First-principles data

Sb at the coincidence interface of Mo(110) with TiN(001), one solute atom per 0.84 nm², matched at 12:10 surface cells, rotated by 26.2°, TiN strained by -1.9% and -4.1% | DFT-PBEsol (remark: the same calculation in r2SCAN missed its lab check; an idealized interface, with no sites tried inside the TiN; the fracture surfaces are metastable) | Rice-Wang change in cleavage work per impurity atom (negative when embrittling), impurity left on the Mo side of the cleaved interface -2.40 eV
decomposition of surface-bound CH$_{3}$CH$_{2}$OH to surface-bound CH$_{3}$CH$_{2}$O and H on Rh(111) with 3.0 coadsorbed PF$_{3}$ per nm², 1.01 nm² cell | harmonic transition-state theory on RPBE//rev-vdW-DF2 (remark: the reactant is unbound in this method, so this means little) | decadic logarithm of the forward rate coefficient in s⁻¹ at 200 °C 5.5 | decadic logarithm of the forward rate coefficient in s⁻¹ at 300 °C 6.8 | decadic logarithm of the forward rate coefficient in s⁻¹ at 400 °C 7.8
amorphous phase of Ta$_{3}$N$_{5}$, reaction Ta-N + NH3 → Ta-NH2 + H-N of one molecule with one Ta-N bond, at one 2.06 Å bond picked as typical, with the attacked Ta bonded to 5 N, and the leaving N to 4 Ta at angles of 100°, 112° and 134° to the bond | r²SCAN on r²SCAN+rVV10 geometries (remark: the same calculation in r2SCAN+rVV10 missed its lab check on reaction energies; a learned potential made the glass; other bonds change too; the search is unsure in glasses with a metal; the attacked bond doesn't fully break) | ΔE$_{rxn}$ (vs. free molecule + empty glass, negative = favourable) 1.84 eV
luzonite Ga3AlAs4 (P-43m), Pd on Al's site, an ordered alloy | DFT-r2SCAN (remark: this charge state isn't settled) | Q$_{Bader}$(Pd), q = +1 -0.07 e | Q$_{Bader}$(Pd), q = 0 -0.08 e | Q$_{Bader}$(Pd), q = -1 -0.10 e
monoclinic ZrO$_{2}$ (P2$_{1}$/c), scandium–niobium complex (Sc$_{Zr}$–Nb$_{Zr}$), charge -1, spin 1/2, about C1 symmetry, nucleus: Zr with 7 O at 2.04 to 2.29 Å, 3.41 Å from the atom with the most spin | PBEsol on HSE06 geometries (remark: hardly checked against measurements for such a metal; the isotropic part is numerically unsure by about 3 MHz; the isotropic part lacks core polarization) | ⁹¹Zr Fermi contact term A$_{iso}$ -16.8 MHz
AlI3 adsorbed on Al-terminated Al3Ti(110) precovered with 10.0 Cl per nm², 1.4 nm² cell | rev-vdW-DF2 (remark: this method missed its lab check on clean surfaces; the surface itself rearranges; an adsorbed state may be short-lived; it may split as it lands; the layer has a lower arrangement that the search missed; may include a further rebuilding of the surface; it binds differently on the clean surface) | adsorption energy relative to that on the clean surface (positive = destabilized) 1.54 eV
CdTe, hydrogen–sodium complex (H$_{i}$–Na$_{Cd}$), in its lowest form at each charge | DFT-HSE06 (remark: not checked against measurements) | defect relaxation volume for q = 0 11.5 Å^3 | biaxial strain coefficient of the formation energy, (001) plane, tensile strain positive, charge state q = 0 -20 meV/% | rate of change of the formation energy with uniaxial-stress tensile strain along [110], q = 0, lowest value over orientations -23 meV/% | strain sensitivity of the defect formation energy under [110] uniaxial tensile stress, signed maximum over orientations (q = 0) 3 meV/%
monoclinic Ga$_{2}$O$_{3}$, magnesium–aluminum complex (Mg$_{Ga}$–Al$_{Ga}$), charge +1, spin 1, on the Ga site with 6 O at a mean 2.00 Å and the Ga site with 6 O at a mean 2.00 Å, about C1 symmetry, nucleus: Mg with 6 O at 1.96 to 2.16 Å, part of the defect, 2.14 Å from the atom with the most spin | PBEsol on HSE06 geometries (remark: the isotropic part lacks core polarization) | ²⁵Mg isotropic hyperfine coupling constant 1.61 MHz | ²⁵Mg axial hyperfine parameter b (A∥ = a + 2b) 0.05 MHz
zinc-blende Ge$_{0.5}$Si$_{0.5}$ (F$\bar{4}$3m), antimony at the silicon position (Sb$_{Si}$), ordered model, charge +1 | HSE06 (partly with r²SCAN force constants) + T-matrix (remark: not checked against measurements; the real, disordered material conducts heat much less well) | lowest phonon scattering resonance frequency (sharp or broad) from phase-shift analysis 2.4 THz
hydroxylated α-Al$_{2}$O$_{3}$(0001) slab carrying 5.1 terminal OH and 5.1 bridging OH groups per square nanometre, reaction O-H* + AlCl3 → O-AlCl2* + HCl (first ligand exchange), 1.37 nm² cell | HSE06-D3(BJ)//r²SCAN+rVV10 | calculated band gap of the thin slab before the reaction step (surface states included) 6.73 eV | position of the slab's highest filled level on the vacuum scale prior to the reaction step -8.36 eV | position of the initial slab's lowest empty electronic state relative to E$_{vac}$ -1.63 eV | calculated thin-slab band gap with surface states for the product surface after any gaseous product has desorbed 6.38 eV | E$_{HOMO}$ − E$_{vac}$ of the slab after the reaction step with any gaseous product removed -8.35 eV | energy of the slab's lowest unoccupied state relative to the vacuum level after reaction and removal of any gas-phase product -1.96 eV
amorphous SiO2 with 1.4 free OH per nm², etch step (*O)2SiF2 + H2O(g) → (*O)SiF2(OH) + *OH (H2O breaking the Si-O back bond; once the site has reacted with 1 HF), at the Si that starts bonded to F at 1.58, F at 1.58, O at 1.59 and O at 1.61 Å, whose 1.61 Å bond breaks, 1.45 nm² cell | r²SCAN+rVV10 (remark: one patch of a glass that a learned potential made; one site of one small amorphous model; the surface is metastable, as it has a lower form) | Si-O distance at the transition state (a bond that the reaction forms) 1.75 Å | O-H distance at the transition state (a bond that the reaction forms) 1.23 Å | oxygen–hydrogen separation in the transition state for the bond that breaks 1.19 angstrom | silicon–oxygen separation in the transition state for the bond that breaks 1.89 angstrom | lower bound on the magnitude of the TS imaginary frequency 1068 1/cm
NH$_{3}$-mediated hydrolytic cleavage of the Si–Si bond of the silicon model cluster SiH(SiH$_{3}$)F-SiH$_{3}$ in water, 3 further explicit waters, etchant at 1 mol/L, associative path | PBE0-D3(BJ)/SMD//B3LYP-D4 (remark: this method missed its lab check) | Gibbs free energy of the reactant complex relative to the separated reactants at 25 °C 23.0 kJ/mol | ΔG‡(TS1) vs. separated reactants (Si–O formation + H transfer, 25 °C) 21.5 kJ/mol | G(adduct intermediate) − G(separated reactants) at 25 °C 18.0 kJ/mol | G(TS2) − G(separated reactants) for Si–Si cleavage with H transfer at 25 °C 51.0 kJ/mol | product-complex free energy at 25 °C, referenced to the free reactants -73.6 kJ/mol
H-terminated 4H-SiC(0001) (one H per surface Si atom), etch step (*C)3Si• + Br2(g) → (*C)3SiBr + Br(g) (the dangling bond taking Br from Br2), 0.98 nm² cell | r²SCAN+rVV10 (remark: not checked against measurements; on the hexagonally stacked one of this polytype's two terraces) | energy required to desorb the volatile reaction product 0.35 eV
a-In–Ga–Zn–O with cation ratio In:Ga:Zn = 2:3:1, O atom (bonded to 2 In, 1 Ga and 1 Zn; 3.36 Å from the defect) at an O vacancy (charge 0; the missing O was bonded to 1 In and 2 Ga; nearest metals Ga at 1.6 Å, In at 1.7 Å, Ga at 2.2 Å, Zn at 2.9 Å and In at 3.1 Å) | DFT-r2SCAN (remark: not checked against measurements; a learned potential made the glass; with the core hole its sign may differ) | ΔE$_{B}$(O 1s, initial state) with respect to the pristine-film O average 0.39 eV | initial-state contribution to the O 1s binding energy shift, referenced to the same atom with no defect present -0.04 eV
a-In–Ga–Zn–O with cation ratio In:Ga:Zn = 4:2:3, Ga atom (bonded to 4 O; to 5 O without the defect; 3.14 Å from the defect) at interstitial H (charge -1; as H on metal; nearest metals Zn at 1.6 Å, In at 2.0 Å, Zn at 2.7 Å, Zn at 2.8 Å and Zn at 3.1 Å) | DFT-r2SCAN (remark: such values missed their lab check; a learned potential made the glass; usually not the lowest form at this charge; includes a lasting rearrangement of the glass) | nuclear quadrupole coupling constant C_Q of ⁷¹Ga 20.9 MHz | electric field gradient asymmetry parameter 0.12
non-crystalline In-Ga oxide of metal composition In:Ga = 3:1, O atom (neighbours Ga at 1.86 Å (which has 4 O), In at 2.14 Å (6 O), In at 2.32 Å (6 O), In at 2.39 Å (6 O)), defect-free, quenched sample 7 | HSE06 ΔSCF on r²SCAN geometries (remark: not checked against measurements; a learned potential made the glass) | ΔBE(O 1s) relative to the O mean in the defect-free film -0.03 eV
p(2×1)-O/W(110) (0.5 ML, threefold hollow), Cl atom (bonded to 3 W of the surface) of reacted HfCl4 (split into Cl3Hf (on O and W) and Cl (on W)), coverage 0.88 per nm² | PBEsol ΔSCF on r²SCAN+rVV10 geometries (remark: its lab check passed, but had no case like this; other products may be lower) | binding energy of the Cl 2p3/2 photoemission line (zero at the Fermi level, calibrated using one measured line) 199.35 eV
non-crystalline Ga-Zn oxide of metal composition Ga:Zn = 1:1, O atom (bonded to 1 Ga and 2 Zn; 3.90 Å from the defect) at interstitial H (charge -1; as H on metal; nearest metals Ga at 1.6 Å, Zn at 2.1 Å, Ga at 2.9 Å, Zn at 3.0 Å and Zn at 3.3 Å) | LAK on r²SCAN geometries (remark: such values missed their lab check; a learned potential made the glass; usually not the lowest form at this charge) | ¹⁷O C_Q -3.84 MHz
tetragonal PbTiO3 (P4mm), Pd on Pb's site | r²SCAN with HSE06 band edges | zero-phonon line energy E$_{ZPL}$ for capture of a hole by the defect with charge -2 2.20 eV | Franck–Condon shift for hole capture at charge -2 1.26 eV | spectral width of the emission at T = 300 K (h⁺ capture, initial q = -2) 0.65 eV
silicon dangling bond with two Si neighbors and one O neighbor, near the interface between Si(001) and Al$_{2}$O$_{3}$, 0.6 Å into the Si from interface 1, the upper (001) face of Si against Al2O3, total charge 0, reaction: Si-H + NH3 → Si-NH2 + H2 | r²SCAN + harmonic transition-state theory (remark: one path at one site in one model; the bonds that change differ from those named; only H's modes are counted, with one too many at the saddle; no tunnelling; not checked against measurements) | k$_{H}$/k$_{D}$ for the forward reaction at 125 °C 1.7 | k$_{H}$/k$_{D}$ for the forward reaction at 400 °C 1.3
amorphous phase of ZrSiO$_{4}$, reaction Si-O + H2 → Si-H + H-O of one molecule with one Si-O bond, at one 1.67 Å bond picked as typical, with the attacked Si bonded to 4 O, and the leaving O to 1 Si and 2 Zr at angles of 126° and 129° to the bond | PBE0-D3(BJ) on r²SCAN+rVV10 geometries (remark: a learned potential made the glass) | calculated band gap E$_{g}$ at Γ of the pristine host (no molecule present) 6.26 eV | calculated band gap E$_{g}$ of the simulation cell (Γ point, pre-reactive complex) 6.31 eV | calculated band gap E$_{g}$ at Γ for the transition structure 6.14 eV | calculated product-state energy gap of the cell at the Gamma point 6.10 eV
W(110)–amorphous HfO$_{2}$–W(110) junction with O added at an areal density of 6.2 nm⁻², O atom (bonded to 4 Hf at 2.08 to 2.50 Å; 2.6 Å from the defect's centre; 3.7 Å into the amorphous HfO2 from the electrode's outer plane) at interstitial O (1.4 Å outside the electrode's outer plane) in a stack | LAK ΔSCF on r²SCAN geometries (remark: atoms' shifts narrowly missed their lab check; one small model of the interface; the stack has a lower, rebuilt form; the shift's zero is unsure by a few tenths of an eV) | O 1s binding energy shift with respect to the average in defect-free amorphous HfO$_{2}$ at 3–5.5 Å from the metal 0.24 eV
trigonal YOF, silver at the yttrium position (Ag$_{Y}$) | DD-RSH-CAM (remark: less sure for a partly filled d or f shell; a lower state may be missing; the carriers may be the host's own; a charge may not be stable; the host's gap may be too wide) | (2−/4−) level relative to the valence band maximum 7.80 eV | (2−/4−) level's depth below the conduction band minimum 0.72 eV
GaN (P6$_{3}$mc), periodically ordered alloy containing 1 In_Ga per 4 Ga lattice sites, wurtzite structure, neutral Ga3InN4 cell of symmetry P3m1, In fills whole (0001) planes, in shear on (10-10) along [-12-10], other stresses relaxed | HSE06 on r²SCAN geometries (remark: on a coarse k-mesh that may miss the band edges) | E$_{g}$ at the highest stress reached in r2SCAN (highest filled to lowest empty state, 0 if the impurity supplies carriers) 1.55 eV